First-principles data

compound & space group & case & functional & remark & result \\
\hline
YFeO$_3$ & P6$_3$cm, no. 185 & - & r2SCAN, by a search for non-collinear orders & - & net magnetic moment (non-collinear calculation) 0.00 μB per formula unit \\
Ga$_2$Ge$_7$ & P-3m1, no. 164 & - & r²SCAN & - & ΔE$_f$ 0.08 eV atom⁻¹ \\
Mn3MoN4 & I-42m & - & a test of r2SCAN's magnetic order (no splitting calculated) & not an altermagnet & HSE06-calculated average altermagnetic (AM) splitting of opposite-spin bands 0.000 eV \\
YMnNi & Imma & - & r²SCAN & - & energy by which the lowest altermagnetic ordering is favored over its best non-AM competitor -134.3 meV per magnetic atom \\
Ba$_4$P$_2$S & I-42d, no. 122 & - & HSE & - & calculated lowest direct bandgap 1.91 eV \\
RuSi$_2$O$_6$ & P2$_1$, no. 4 & - & r²SCAN & - & ΔE$_f$ -2.35 eV atom⁻¹ \\
GaV$_4$S$_8$ & F-43m, no. 216 & (100)-oriented surface & GGA-PBEsol & - & E$_{vac}$ − E$_F$ 5.18 eV \\
Ba$_8$MgCr$_2$TiRu$_4$O$_{24}$ & P4/mmm, no. 123 & - & r²SCAN & - & maximum local moment m$_{max}$ 2.22 μ_B; μ_0M_s 0.14 T; ferromagnetic stabilization energy relative to the lowest competing magnetic order -195 meV per magnetic atom \\
NiInO$_3$ & Cmcm, no. 63 & - & r2SCAN+U & - & ΔE$_f$ -1.35 eV atom⁻¹ \\
Mg$_2$CrBi & P-1, no. 2 & - & r2SCAN+rVV10 & - & maximum local moment m$_{max}$ 3.34 μ_B; μ_0M_s 0.00 T; absolute value of the spin polarization at E$_F$ 4 % \\
V$_3$PdSb$_4$ & Cmcm, no. 63 & - & r²SCAN & - & V/N 20.9 Å^3/atom \\
BiMnInTe$_4$ & P3m1, no. 156 & - & r2SCAN+rVV10 & - & ΔE$_f$ -0.39 eV atom⁻¹ \\
CuZn$_9$O$_{10}$ & Cm, no. 8 & - & r2SCAN+U+rVV10 & - & V/N 11.7 Å^3/atom \\
YWB$_4$ & Cmmm, no. 65 & - & r²SCAN & - & bulk elastic modulus 228 GPa \\
Cs3AgO & Pm-3m & (110) surface & r²SCAN & perhaps lowered by a distortion & surface energy γ 0.13 J m-2 \\
Ni$_3$SnO$_5$ & Pc, no. 7 & - & r2SCAN+U+rVV10 & - & calculated density 6.84 g/cm^3; signed distance to the hull of all other phases (positive above) 33 meV atom⁻¹ \\